Task: estimate the DFT (PBEsol) result for CaPtAgGe2 (I-4m2) (remark: without LO-TO splitting).
Answer: maximum zone-center phonon frequency (no LO-TO splitting) 246 cm-1

Measurements on unstrained Ti2Ag (MoSi2 type (C11b), I4/mmm) find a = 2.96, c = 11.85 Å (converted to the accepted unit cell).
Q: What does DFT (r2SCAN) give for Ti₂Ag (I4/mmm, no. 139) (-1.5% uniaxial strain along [001])?
A: The lattice constant a is 2.961 Å, the c lattice constant is 11.66 Å, the density ρ is 6.612 g/cm³, the ⟨dNN⟩ is 2.823 Å, the smallest first-neighbour distance of titanium is 2.788 Å and the maximum first-shell Ti–neighbour separation r_max is 2.961 Å.

Task: estimate the DFT (PBEsol) result for MgInAlTe₄ (I-4, no. 82).
Answer: me* 0.33 m_e

Task: estimate the mBEEF result for MgBe₃Se₄ (P6₃mc, no. 186) (remark: doubtful: it includes the strain energy of another functional's geometry).
Answer: ΔH_mix relative to MgSe (P63mc) and BeSe (P63mc) 56.53 meV per atom